Crystal  Space group  measured  Theory  E_f [eV per atom]
Fe3B2  P4/mbm  -  r2SCAN  -0.26
In14Mg4Sb17  Cm  -  r2SCAN  -0.27
Pt3Ru2V5  P4/mmm  -  r2SCAN  -0.43
Cd2OTe  I-42d  -  r2SCAN  -0.79
ZrLaO2  P-3m1  -  r2SCAN  -2.75
VAl2MnSe5  Cm  -  r2SCAN  -0.98
NbTi2B6  P6/mmm  -  r2SCAN  -1.00
Mo2GaFeMg2O8  Pmma  -  r2SCAN+U  -2.24
Cr7N  P4/mmm  -  r2SCAN  0.06
BaCuGaP2  P3m1  -  r2SCAN  -0.66
Ga9As8N  P1  -  r2SCAN  -0.39
Ti2CaSrO6  Cmcm  -  r2SCAN  -3.44
Hf2NiN2  I4/mmm  -  r2SCAN  -1.56
ZrLiNTe  P3m1  -  r2SCAN+rVV10  -1.20
VLiPO4  Pnma  -  r2SCAN+U  -2.54
TiZn3O5  Pmma  -  r2SCAN  -2.17
Hf3O4  P21  -  r2SCAN  -3.21
Y2ScO3N  R3m  -  r2SCAN  -3.24
In2GeO2  C2/m  -  r2SCAN  -1.23
BaCO3  R-3c  BaCO3 (witherite, Pnma): formation enthalpy -1219 kJ/mol (298 K)  r2SCAN  -2.38
Zr3Se5  P-1  -  r2SCAN+rVV10  -1.58
PtZn3O5  Pmn21  -  r2SCAN  -1.26
Mg4CuO5  I4/m  -  r2SCAN+U  -2.56
CoFeTiSi  F-43m  -  r2SCAN  -0.57